ZrCoGa (space group P-62m), dilute Ba dopant
functional: r2SCAN meta-GGA
remark: it replaces Zr
change in volume on solute incorporation: 14.8 Å³ per solute atom

BaTiCuAs2 (space group I-4m2), dilute P solute
functional: r2SCAN meta-GGA
remark: it replaces As
change in volume on solute incorporation: -3.4 Å³ per solute atom